{"formula": "Y6MnSn2", "case": "(10-10) slab, ca. 14 Å thick, in the ordered crystal's own setting", "xc": "HSE06 hybrid DFT", "net magnetic moment [μB/atom]": 0.00}
{"formula": "orthorhombic NiSnSb", "sg": "Pmn21", "xc": "AM05", "density of states within about 0.4 eV of the Fermi level [states/eV per atom]": 0.388}
{"formula": "orthorhombic Hf2Ti2N", "sg": "Cmmm", "xc": "r2SCAN+rVV10+SOC", "density of states within about 0.4 eV of the Fermi level [states/eV per atom]": 0.730}
{"formula": "ScB4", "sg": "P4/mbm", "case": "(100) surface, 10.4 Å film", "xc": "HSE06 hybrid DFT", "remark": "doubtful: it includes the strain energy of another functional's geometry", "surface energy [J/m2]": 2.63}